Calculated properties

compound & system & method & remark & lower end of the estimated range of log10 of the oxidised TiN versus SiOCH uptake-rate ratio at 150 °C & log10(rox-TiN/r_SiOCH) upper bound (150 °C) \\
\hline
TiN(111), with a full layer of O in the places of the next N, and H on one O in three versus methylated amorphous SiO2 (a model of SiOCH), with 2.8 Si-CH3 and 1.4 OH per nm² & initial uptake of bis(ethylcyclopentadienyl)ruthenium after the inhibitor butylphosphonic acid (100 Pa; a layer with a one-molecule gap in each cell wherever it stays, which leaves SiOCH with none), precursor at 10 Pa & transition-state theory on rev-vdW-DF2//r2SCAN+rVV10 (no better than guessing on published processes) & this method missed its lab check on sticking probabilities; first steps on ideal surfaces, not a film's selectivity; one patch of a glass that a learned potential made; the limits are for a further step that takes 1 s or no time; the slab may have a lower form; this approach missed its lab check on selectivity; uptake on SiOCH may be too high; uptake on oxidised TiN is rough & 1.0 & 4 \\